DFT results

When monoclinic WO3 in P2_1/c is calculated with r²SCAN, the density is 7.18 g/cm3, the energy relative to competing phases is -48 meV per atom and the cohesive energy is 6.44 eV atom⁻¹. As measured, WO3 (P21/c) has a density of 7.16 g/cm³ (crystalline, approximate) and a cohesive energy of 2439.8 kJ/mol (standard enthalpy of atomisation at 298 K).
When monoclinic UO2(SO4) in P2_1/c is calculated with r2SCAN+rVV10, the density is 5.16 g/cm3, the energy relative to competing phases is 27 meV per atom and the cohesive energy is 5.63 eV atom⁻¹. As measured, UO2(SO4) (phase not stated) has a density of 5.24 g/cm³.
When trigonal Li2HfN2 in P-3m1 is calculated with r²SCAN, the density is 7.41 g/cm3, the energy relative to competing phases is -111 meV per atom and the cohesive energy is 5.18 eV atom⁻¹.
We ran r2SCAN+D3 on pyrite-type RhSe2 in Pa-3 and found that its density is 7.95 g/cm3, its energy relative to competing phases is 48 meV per atom and its N(EF) is 0.75 per eV per atom. As measured, RhSe2 (Pa-3) has a density of 8.012 g/cm³ (pyrite, powder, X-ray density).
When orthorhombic KH2PO4 in Fdd2 is calculated with r²SCAN, the density is 2.33 g/cm3, the energy relative to competing phases is -23 meV per atom and the cohesive energy is 4.50 eV atom⁻¹. In experiments on KH2PO4 (tetragonal, I-42d), the density is 2.338 g/cm³ (specific gravity).
We ran r2SCAN+rVV10 on triclinic P15S2 in P-1 and found that its density is 2.54 g/cm3, its energy relative to competing phases is 18 meV per atom and its cohesive energy is 3.52 eV atom⁻¹.
When trigonal K2GeF6 is calculated with r²SCAN, the density is 3.50 g/cm3, the energy relative to competing phases is -67 meV per atom and the cohesive energy is 4.21 eV atom⁻¹. In the lab, K2GeF6 (P-3m1) shows a density of 3.32 g/cm³.
We ran r2SCAN+rVV10 on cristobalite-type PON in I2_12_12_1 and found that its density is 2.78 g/cm3, its energy relative to competing phases is -57 meV per atom and its cohesive energy is 5.05 eV atom⁻¹.
When Ag2CdSiS4 in P21/c is calculated with r²SCAN, the density is 4.54 g/cm3, the energy relative to competing phases is 25 meV per atom and the cohesive energy is 3.47 eV atom⁻¹.
When 2H-NbTe2 in P6_3/mmc (no spin) is calculated with r2SCAN+rVV10, the density is 7.21 g/cm3, the cohesive energy is 4.46 eV atom⁻¹ and the N(EF) is 0.911 per eV per atom. Experiment gives NbTe2 (hexagonal) a density of 7.62 g/cm³.
When orthorhombic NbSi in Cmcm is calculated with r²SCAN, the density is 6.55 g/cm3, the energy relative to competing phases is 41 meV per atom, the cohesive energy is 6.16 eV atom⁻¹ and the N(EF) is 0.51 per eV per atom.
We ran r²SCAN on orthorhombic TeO3 in Cmcm and found that its density is 5.49 g/cm3, its energy relative to competing phases is 24 meV per atom and its cohesive energy is 3.61 eV atom⁻¹. Experiment gives TeO3 (R-3c) a density of 5.1 g/cm³.
When Fe4CoAs4 in Cm is calculated with r²SCAN, the density is 7.31 g/cm3, the cohesive energy is 3.96 eV atom⁻¹ and the N(EF) is 0.37 per eV per atom.
When orthorhombic B25C6N25 in Imm2 is calculated with r²SCAN, the density is 2.22 g/cm3, the energy relative to competing phases is 37 meV per atom and the cohesive energy is 6.89 eV atom⁻¹.
When KSr3Cu3Si5 in P3m1 is calculated with r2SCAN+rVV10, the density is 3.80 g/cm3, the energy relative to competing phases is 209 meV per atom, the cohesive energy is 3.84 eV atom⁻¹ and the N(EF) is 0.57 per eV per atom.
When tetragonal Bi14RuO24 in I-4 is calculated with r²SCAN, the density is 8.46 g/cm3, the energy relative to competing phases is 17 meV per atom and the cohesive energy is 3.97 eV atom⁻¹.
When rhombohedral Na2LuBiTe4 in R-3m is calculated with r2SCAN+rVV10, the density is 6.27 g/cm3, the energy relative to competing phases is 3 meV per atom and the cohesive energy is 3.49 eV atom⁻¹.
We ran r²SCAN on orthorhombic RbTaMoO6 in Ima2 and found that its density is 5.33 g/cm3, its energy relative to competing phases is -10 meV per atom and its cohesive energy is 6.08 eV atom⁻¹.
We ran r²SCAN on Ba2MgS3 in Pnma and found that its density is 3.91 g/cm3, its energy relative to competing phases is 12 meV per atom and its cohesive energy is 4.60 eV atom⁻¹.
When Mg2Sc2Zr6C3N7 in Cmmm is calculated with LDA, the density is 5.92 g/cm3, the energy relative to competing phases is 44 meV per atom and the N(EF) is 0.11 per eV per atom.
When RbPtGa4Ge2 in P4/mmm is calculated with r2SCAN+rVV10, the density is 7.33 g/cm3, the energy relative to competing phases is 35 meV per atom, the cohesive energy is 3.71 eV atom⁻¹ and the N(EF) is 0.31 per eV per atom.
When orthorhombic NaCdInI2Br2 in Pnma is calculated with r²SCAN, the density is 3.95 g/cm3, the energy relative to competing phases is 50 meV per atom and the cohesive energy is 2.40 eV atom⁻¹.
When trigonal Cr9Si2O15(CH3)2(BO3) in P-3 is calculated with r2SCAN+U+rVV10, the density is 3.61 g/cm3 and the energy relative to competing phases is 48 meV per atom.
When monoclinic K2ZrGe2O7 in C2/c is calculated with r2SCAN+rVV10, the density is 4.15 g/cm3, the energy relative to competing phases is -37 meV per atom and the cohesive energy is 5.46 eV atom⁻¹.
We ran r²SCAN on monoclinic K2Ba6CuTa3Nb6O30 in P2/m and found that its density is 5.76 g/cm3, its energy relative to competing phases is 33 meV per atom and its cohesive energy is 6.47 eV atom⁻¹.
We ran r²SCAN on orthorhombic NbV3O10 in Pmn2_1 and found that its density is 3.42 g/cm3, its energy relative to competing phases is 35 meV per atom and its cohesive energy is 6.05 eV atom⁻¹.
We ran r²SCAN on tetragonal SbB4As3O16 in P-4 and found that its density is 3.78 g/cm3 and its energy relative to competing phases is 49 meV per atom.
We ran r2SCAN+rVV10 on tetragonal AgCuZnSiS4 in I-4 and found that its density is 4.28 g/cm3, its energy relative to competing phases is 32 meV per atom and its cohesive energy is 3.87 eV atom⁻¹.
When hexagonal YNi4In in P6_3mc is calculated with r²SCAN, the density is 8.50 g/cm3, the energy relative to competing phases is 23 meV per atom, the cohesive energy is 4.53 eV atom⁻¹ and the N(EF) is 0.51 per eV per atom.
When orthorhombic La4O4SeS2 in Amm2 is calculated with r²SCAN, the density is 5.60 g/cm3, the energy relative to competing phases is 2 meV per atom and the cohesive energy is 6.37 eV atom⁻¹.
We ran r²SCAN on tetragonal FeZn in P4/nmm and found that its density is 7.86 g/cm3, its energy relative to competing phases is 48 meV per atom, its cohesive energy is 3.03 eV atom⁻¹ and its N(EF) is 0.45 per eV per atom.
We ran r²SCAN on tetragonal AcTc2Ge2 in I4/mmm and found that its density is 9.24 g/cm3, its energy relative to competing phases is 79 meV per atom, its cohesive energy is 5.19 eV atom⁻¹ and its N(EF) is 0.56 per eV per atom.